First-principles data

At the DFT-r2SCAN level, a monolayer of GeS isostructural with SnS (subjected to -4% biaxial strain, after structural optimization of a polar input geometry) (remark: not checked against measurements; the polarization's branch is taken from another method) shows an in-plane 2D polarization of 583 pC/m and an effective charge of a metal atom over its polar displacement of 4.4 e.
According to HSE06 on r2SCAN+rVV10 geometries, an SnS-type monolayer of GeSe (at +2% strain along the armchair axis with the other axis held, relaxed from a polar start) (remark: not checked against measurements) has an in-plane 2D polarization of 497 pC/m and an effective charge of a metal atom over its polar displacement of 4.4 e.
According to HSE06 on r2SCAN+rVV10 geometries, a monolayer of NbOCl2 isostructural with NbOI2 (subjected to +2% biaxial strain, after structural optimization of a polar input geometry) (remark: not checked against measurements) has an in-plane 2D polarization of 191 pC/m and an effective charge of a metal atom over its polar displacement of 8.9 e.
According to HSE06 on r2SCAN+rVV10 geometries, the SnS-type phase of monolayer SnS (+2% uniaxial armchair strain, no in-plane Poisson relaxation, optimization started from the polar phase) (remark: not checked against measurements) has an in-plane 2D polarization of 364 pC/m and an effective charge of a metal atom over its polar displacement of 4.2 e.
According to HSE06 on r2SCAN+rVV10 geometries, a monolayer of SnSe isostructural with SnS (-2% uniaxial armchair strain, no in-plane Poisson relaxation, optimization started from the polar phase) (remark: not checked against measurements) has an in-plane 2D polarization of 269 pC/m and an effective charge of a metal atom over its polar displacement of 5.0 e.
At the HSE06 on r2SCAN+rVV10 geometries level, a monolayer of SnTe isostructural with SnS (-2% zigzag strain, transverse lattice parameter fixed, optimized from a polar starting geometry) (remark: not checked against measurements) shows an in-plane 2D polarization of 212 pC/m and an effective charge of a metal atom over its polar displacement of 6.9 e.